First-principles data

Formula  System  Functional  Remark  net Bader charge of the molybdenum atom in the ground state [e]  Final-state Bader charge of Mo, including the core-hole charge [e]
Mo(110) surface with a 1/2 ML (2×1) oxygen overlayer in threefold sites  surface Mo atom (bonded to O and 10 Mo, and to C of the adsorbate; 1.1 Å below the adsorbate-free surface's top heavy atom) beside intact adsorbed tricarbonyl(1,3-cyclohexadiene)ruthenium, coverage = 0.89/nm2  r²SCAN on r²SCAN+rVV10 geometries  a bond of the surface opens  0.59  0.12